Calculated properties

At the r²SCAN level, the terbium rhenium oxide Tb$_3$ReO$_7$ (Amm2) shows a 1D u$_{rms}$(Tb) at 0 K of 0.031 Å, a 1D u$_{rms}$(Re) at 0 K of 0.026 Å and a 1D u$_{rms}$(O) at 0 K of 0.057 Å. At the HSE06 + spin-orbit coupling level, holes in lanthanum iridium oxide LaIrO$_3$ (Pnma) shows a largest ratio of power factor to scattering time at 300 K of 6.2 ×10¹⁰ W/(m K² s), a largest ratio of power factor to scattering time at 600 K of 17 ×10¹⁰ W/(m K² s) and a largest ratio of power factor to scattering time at 900 K of 25 ×10¹⁰ W/(m K² s).